Computed values

| formula | space group | case | measured | functional | remark | result |
|---|---|---|---|---|---|---|
| YCu2Ni2In | Imm2, orthorhombic | 1/1 superlattice | - | GGA-PBEsol | - | density of states within about 0.4 eV of the Fermi level 0.619 states/eV per atom |
| Ti2GaC | R3m | - | - | SevenNet-0 (machine-learned potential) | - | elastic constant C44 59.61 GPa; highest zone-centre vibration of the computed cell 554.1 cm⁻¹; Poisson's ratio (Hill average) 0.305; longitudinal speed of sound in a polycrystal 6.577 km/s; transverse speed of sound in a polycrystal 3.482 km/s; elastic Debye temperature 483.0 K |
| wolframite-type MnMoO4 | - | - | MnMoO4 (C2/m): formation enthalpy -284.8 kcal/mol (298 K, solution calorimetry) | r²SCAN | not the ground state | formation energy -2.2 eV per atom |
| InGaAs2 | P3m1, trigonal | 2/2 superlattice | - | GGA-PBEsol | - | volume 25 Å³ per atom |
| Fe3Ni3C2 | P321, trigonal | 1/1 superlattice | - | DFT-LDA | doubtful | formation energy 0.0 eV per atom |
| InSb2Te4 | - | sheet, two layers, turned 180°, Te over Te | - | DFT-LDA | - | work function 4.6 eV |
| Pd4Al3Ga3 | P2/m, monoclinic | 1/1 superlattice | - | PET-OMat-S (machine-learned potential) | - | bulk modulus 113 GPa |
| TiNbC | P3m1, trigonal | 1/1 superlattice | - | r2SCAN+SOC | - | density of states within about 0.4 eV of the Fermi level 0.745 states/eV per atom |
| Mg3ZnSe4 | P-43m, cubic | - | - | HSE03 | - | median energy of the optical transitions 6.782 eV |
| BaAlSnH | P3m1, trigonal | - | - | HSE | - | lattice constant a 4.587 Å; lattice constant c 5.335 Å; density 4.851 g/cm³; mean distance to the nearest neighbour 2.218 Å; mean distance from Al to its nearest neighbour 1.723 Å |
| CeIrSi | I41md | - | - | HSE | - | formation energy -1.1 eV per atom |
| xenotime-type DyAsO4 | - | - | - | r²SCAN | - | formation energy -2.6 eV per atom |